Calculated properties

tetragonal BaMoO4(101) deposited on orthorhombic MgSiN2(010) by r2SCAN+rVV10 -> work of separation 0.83 J/m², shortest distance across 1.78 Å, interface dipole -2.67 eV